pristine platinum (111) substrate, surface Pt atom (bonded to 9 Pt, and to C of the adsorbate; 0.2 Å above the adsorbate-free surface's top heavy atom; one of 2 alike) beside reacted GaEt3 (split into C2H5Ga (on Pt) and 2 × C2H5 (on Pt)), adsorbed at a surface density of 0.94 × 10¹⁴ per cm² | PBEsol ΔSCF on r2SCAN+rVV10 geometries (remark: its lab check passed, but had no case like this; other products may be lower) | Pt 4f7/2 binding energy (referenced to the Fermi level, calibrated to one measured line) 71.40 eV | Pt 4f7/2 core-level shift with respect to the substrate line 0.34 eV